crystal & space group & method & result \\
\hline
Mn$_3$Ni$_{12}$Zn & P4/mmm & r²SCAN & first-neighbor distance r(Ni–Ni) 2.49 Å; distance between the nearest nickel and zinc atoms 2.49 Å; distance between the nearest manganese and nickel atoms 2.50 Å \\
Pt$_6$CuSb & P4/mmm & r²SCAN & distance between the nearest platinum and copper atoms 2.73 Å; first-neighbor distance r(Pt–Pt) 2.73 Å; distance between the nearest platinum and antimony atoms 2.79 Å \\